Q: What does DFT (r2SCAN) give for VRh5Pt6 (Immm)?
A: The 3d-projected electron count per V site in the occupied bands is 3.7, the centroid of the occupied V 3d PDOS (E$_{F}$ = 0) is -2.54 eV, the 4d-projected electron count per Rh site in the occupied bands is 8.2, the centroid of the occupied Rh 4d PDOS (E$_{F}$ = 0) is -2.76 eV, the 5d-projected electron count per Pt site in the occupied bands is 8.8 and the centroid of the occupied Pt 5d PDOS (E$_{F}$ = 0) is -3.99 eV.

Q: What does DFT (r2SCAN) give for La$_{2}$RhAuCd$_{4}$ (Amm2)?
A: The 5d-projected electron count per Au site in the occupied bands is 9.6, the centroid of the occupied Au 5d PDOS (E$_{F}$ = 0) is -5.19 eV, the 4d-projected electron count per Cd site in the occupied bands is 9.9 and the centroid of the occupied Cd 4d PDOS (E$_{F}$ = 0) is -8.99 eV.

Task: estimate the r²SCAN+rVV10 result for K$_{2}$AcPuSe$_{4}$ (P2/m).
Answer: 5f-projected electron count per Pu site in the occupied bands 5.3, occupied Pu 5f band centre relative to the VBM -0.66 eV, 4p-projected electron count per Se site in the occupied bands 4.8 and occupied Se 4p band centre relative to the VBM -2.13 eV

Q: What does DFT (r2SCAN) give for Sc2NiAs (Amm2)?
A: The 3d-projected electron count per Sc site in the occupied bands is 1.9, the centroid of the occupied Sc 3d PDOS (E$_{F}$ = 0) is -2.25 eV, the 3d-projected electron count per Ni site in the occupied bands is 8.9, the centroid of the occupied Ni 3d PDOS (E$_{F}$ = 0) is -2.10 eV, the 4s-projected electron count per As site in the occupied bands is 1.6 and the centroid of the occupied As 4s PDOS (E$_{F}$ = 0) is -11.96 eV.

Task: estimate the r²SCAN+rVV10 result for C8H30N4O24Sc2 (P-1).
Answer: 2p-projected electron count per N site in the occupied bands 1.8, occupied N 2p band centre relative to the VBM -7.82 eV, 1s-projected electron count per H site in the occupied bands 0.6, occupied H 1s band centre relative to the VBM -5.55 eV, 3d-projected electron count per Sc site in the occupied bands 1.1 and occupied Sc 3d band centre relative to the VBM -3.14 eV

Task: estimate the r²SCAN+rVV10 result for Y$_{6}$PTe$_{5}$ (C2/m).
Answer: 4d-projected electron count per Y site in the occupied bands 2.2, 3p-projected electron count per P site in the occupied bands 3.8, centroid of the occupied P 3p PDOS (E$_{F}$ = 0) -3.62 eV, 5s-projected electron count per Te site in the occupied bands 1.6, centroid of the occupied Te 5s PDOS (E$_{F}$ = 0) -12.60 eV and 5p-projected electron count per Te site in the occupied bands 4.6

Task: estimate the r²SCAN+rVV10 result for La$_{7}$SbBr$_{12}$ (R-3).
Answer: 5p-projected electron count per Sb site in the occupied bands 3.4, centroid of the occupied Sb 5p PDOS (E$_{F}$ = 0) -2.79 eV, 4p-projected electron count per Br site in the occupied bands 5.3 and centroid of the occupied Br 4p PDOS (E$_{F}$ = 0) -5.10 eV

Task: estimate the DFT (r2SCAN) result for Ti$_{3}$B$_{2}$ (P4/mbm).
Answer: 3d-projected electron count per Ti site in the occupied bands 2.8, centroid of the occupied Ti 3d PDOS (E$_{F}$ = 0) -1.58 eV, 2p-projected electron count per B site in the occupied bands 2.7 and centroid of the occupied B 2p PDOS (E$_{F}$ = 0) -2.82 eV